Calculated properties

formula  space group  case  method  density of states within about 0.2 eV of the Fermi level [states/eV per atom]
NbW3Mo  Fmm2  -  rev-vdW-DF2  0.449
Hf4C2AsS(11-20) surface  P-6m2  8.4 Å film  r2SCAN+SOC  0.428